With DFT (PBEsol), we obtain for the band of the O-H stretch of OH bonded to Hf (the 2nd highest in wavenumber of 3 such; one mode per cell) at the reacting site before the step Hf-O-H* + SiMe3(NMe2) → Hf-O-SiMe3* + HNMe2 (earlier: HfCl4 binds at O-H and loses Cl as HCl, then H2O replaces the grafted group's Cl with OH, releasing HCl (three times)) on hydroxylated (101) face of α-cristobalite SiO2 with 4.9 OH nm⁻² present as single silanols (supercell cross-section 1.6 nm²) (remark: such values missed their lab check in r2SCAN+rVV10) a harmonic wavenumber of 3752 cm-1. Calculations on the band of the Si-H stretch of SiH2 bonded to Cl and Ge (the higher in wavenumber of 2 such; one mode per cell) at the reacting site after the step SiH2Cl2(g) → SiH2Cl* + Cl* (at two bonded surface atoms (bare Si and bare Ge)) on otherwise H-saturated Si(110) surface (supercell cross-section 1.3 nm²) with rev-vdW-DF2 (remark: the product may have lower forms) yield a harmonic wavenumber of 2181 cm-1. With rev-vdW-DF2, we obtain for the band of the Si-O stretch of O bonded to Ga and Si (mixed with the Ga-O stretch of O bonded to Ga and Si; one mode per cell) at the reacting site after the step O-H* + SiMe3(NMe2) → O-SiMe3* + HNMe2 on amorphous InGaZnO4 with 6.9 OH per nm² (1.2 nm² cell) (remark: such values missed their lab check in r2SCAN+rVV10; one small patch, and a learned potential made the glass; the product may have lower forms) a harmonic wavenumber of 950 cm-1. Calculations on the band of the bend of OH bonded to three Zn (the higher in wavenumber of 2 such; 4 modes per cell) at the reacting site before the step O-H* + HfCl4 → O-HfCl3* + HCl on OH-terminated wurtzite ZnO(0001) (5.6 bridging OH nm⁻²) (supercell cross-section 1.1 nm²) with r2SCAN+rVV10 (remark: such values missed their lab check in r2SCAN+rVV10; the slab has an unscreened polarization field) yield a harmonic wavenumber (intensity-weighted mean) of 590 cm-1 and a harmonic wavenumber with D in place of H of 442 cm-1. With PBEsol at r2SCAN's lattice, we obtain for Al on Zr's site next to Si on Zr's site in monoclinic ZrO2 [P21/c] (charge -1, C1 symmetry, local vibrational mode: the highest of 3) (remark: its lab check passed, but had no case like this) a harmonic wavenumber (72-site cell, one k-point) of 866 cm-1. With r2SCAN+rVV10, we obtain for the band of the symmetric C-H stretch of CH3 bonded to Al (one mode per cell) at the reacting site after the step AlMe3 → AlMe2* + Me* on uncovered (0001) face of ruthenium (supercell cross-section 1.0 nm²) (remark: such values missed their lab check in r2SCAN+rVV10; the product may have lower forms) a harmonic wavenumber of 3000 cm-1, an anharmonic wavenumber (Morse estimate) of 2871 cm-1 and a harmonic wavenumber with D in place of H of 2153 cm-1. Calculations on the N–N complex (N_i–N_i) in gallium(III) nitride (charge 0, C1 symmetry, local vibrational mode: the 6th highest of 7 found about its light atoms, shared by the defect's N and N, in a phonon gap) with r2SCAN meta-GGA (remark: its lab check passed, but had no case like this) yield a harmonic wavenumber of 402 cm-1 and a harmonic wavenumber (¹⁵N in place of ¹⁴N at both of the defect's N) of 395 cm-1. Calculations on C on Al's site next to Mg on Al's site in α-Al2O3 [R-3c] (charge -1, C1 symmetry, local vibrational mode: the highest of 2, mainly a stretch of O-C) with PBEsol at r2SCAN's lattice (remark: its lab check passed, but had no case like this) yield a harmonic wavenumber of 1140 cm-1. Calculations on the Ga–O complex (Ga_Si–O_i) in 4H-silicon carbide (4H polytype, charge 0, Cs symmetry, local vibrational mode: the 2nd highest of 2, mostly of atoms other than the defect's O) with r2SCAN meta-GGA yield a harmonic wavenumber of 1020 cm-1 and a harmonic wavenumber (¹³C in place of ¹²C at a C 1.36 Å from the defect's O) of 990 cm-1. Calculations on the band of the bend of NH bonded to two Si (the highest in wavenumber of 3 such; one mode per cell) at the reacting site after the step N-H* + HfBr4 → N-HfBr3* + HBr on NH2/NH-terminated β-Si3N4(0001) (6.0 NH2 nm⁻², 6.0 NH nm⁻²) (supercell cross-section 1.5 nm²) with r2SCAN+rVV10 (remark: such values missed their lab check in r2SCAN+rVV10; the product may have lower forms) yield a harmonic wavenumber of 1268 cm-1. With r2SCAN+rVV10, we obtain for a gain peak (mostly the C-H stretch of CH3 bonded to N) in the infrared difference spectrum (after less before, reacting groups only, field normal to the surface, 20 cm-1 line width) of the step Ti(NMe2)4 → Ti(NMe2)3* + NMe2* on uncovered (111) face of iridium (supercell cross-section 1.0 nm²) (remark: such values missed their lab check in r2SCAN+rVV10; the product may have lower forms) a harmonic wavenumber of 2994 cm-1. Calculations on the band of the bend of OH bonded to Hf and two La (the 4th highest in wavenumber of 4 such; one mode per cell) at the reacting site before the step O-HfCl3* + H2O → O-HfCl2(OH)* + HCl (earlier: HfCl4 binds at O-H and loses Cl as HCl) on hydroxylated hexagonal La2O3(0001) surface with 10.0 OH/nm² (supercell cross-section 1.2 nm²) with rev-vdW-DF2 (remark: such values missed their lab check in r2SCAN+rVV10; one of several forms of this termination; less sure, as it couples to atoms that were held) yield a harmonic wavenumber of 558 cm-1. Calculations on the band of the W-C stretch of C bonded to three Mo, O and W (one mode per cell) at the reacting site after the step W(CO)6 → W(CO)5* + CO* on bare Mo(110) (1.1 nm² cell) with rev-vdW-DF2 (remark: such values missed their lab check in r2SCAN+rVV10; the product may have lower forms) yield a harmonic wavenumber of 381 cm-1. Calculations on the band of the wag of CH2 bonded to two C (mixed with the bend of CH bonded to two C and Ru; C-C stretch of CH bonded to two C and Ru; one mode per cell) at the reacting site after the step O-H* + Ru(EtCp)(dmpd) → O-Ru(EtCp)* + Hdmpd (dmpd = 2,4-dimethylpentadienyl) on hydroxylated monoclinic HfO2(-111), with 2.3 terminal OH and 2.3 bridging OH per nm² (1.3 nm² cell) with DFT (PBEsol) (remark: such values missed their lab check in r2SCAN+rVV10; the product may have lower forms) yield a harmonic wavenumber of 1294 cm-1. With HSE06 at r2SCAN's lattice, we obtain for interstitial H next to interstitial H in zinc-blende ZnS [F-43m] (charge 0, D2d symmetry, local vibrational mode: the 2nd highest of 4, mainly a rattling of the whole H2 molecule, 2-fold degenerate) a harmonic wavenumber (64-site cell, one k-point) of 790 cm-1. Calculations on N in an interstitial position (N_i) in carbon [Fd-3m, no. 227] (charge -1, C2v symmetry, local vibrational mode: the 2nd highest of 2) with r2SCAN meta-GGA yield a harmonic wavenumber of 1490 cm-1 and a harmonic wavenumber (¹⁵N in place of ¹⁴N at the defect's N) of 1463 cm-1.